Calculated properties

Task: estimate the r2SCAN ΔSCF on r2SCAN+rVV10 geometries result for a surface Ni atom (bonded to 6 Al and 4 Ni, and to Si of the adsorbate; 0.1 Å below the adsorbate-free surface's top heavy atom) beside reacted SiMe2Cl2 (split into C2H6ClSi (on Al and Ni) and Cl (on Al and Ni)) on bare NiAl(110) (coverage 1.08 per nm²) (remark: its lab check passed, but had no case like this; other products may be lower).
Answer: Ni 2p3/2 BE (vs. E_F, one-point calibration to experiment) 853.42 eV, E_B(Ni 2p3/2) − E_B(substrate Ni 2p3/2) 0.55 eV, initial-state term of ΔE_B(Ni 2p3/2) relative to the substrate line 0.50 eV and final-state relaxation term in BE(Ni 2p3/2) − BE(substrate Ni 2p3/2) 0.05 eV